Compound; Symmetry; Case; Theory; Result
MgCuAs; P6_3mc, no. 186; (11-20) surface plane, slab thickness = 4.1 Å; r2SCAN; ionization energy 4.21 eV
V3Se4; P6_3/m, no. 176; (0001) surface plane, slab thickness = 6.6 Å; vdW-DF3-opt1; density of electronic states g(E) within roughly 0.2 eV on either side of the Fermi level 0.994 states/eV per atom
La4N2O3; C2/m, no. 12; neutral V_O (6-fold site), 45-atom host supercell; r2SCAN; "net spin magnetisation per cell 0.000 μB; maximum atom-resolved spin moment 0.000 μB"
two-layer pseudowollastonite (CaSiO3); -; -; evGW0@r²SCAN; "calculated maximum gap around the Fermi energy 7.598 eV; calculated ε(lowest unoccupied) − ε(highest occupied) 7.598 eV"
ZnCo5Al3Si6; C2/m, no. 12; two dopants in close proximity; PBEsol; density of electronic states g(E) within roughly 0.4 eV on either side of the Fermi level 0.262 states/eV per atom
Ti2VMo5N4; Pmm2, no. 25; neutral v_Mo (site 1 of 5), 24-atom host supercell; PBEsol; density of electronic states g(E) within roughly 0.4 eV on either side of the Fermi level 0.619 states/eV per atom
Sc6PTe3Se2; C2/m; Mo substituting for Sc (site 2 of 2), 1 in 18; r2SCAN; density of electronic states g(E) within roughly 0.4 eV on either side of the Fermi level 0.480 states/eV per atom
GeSi3C3Sn; Pm, no. 6; Sb_Sn, substituted fraction x = 1/4; PBEsol; density of electronic states g(E) within roughly 0.4 eV on either side of the Fermi level 0.120 states/eV per atom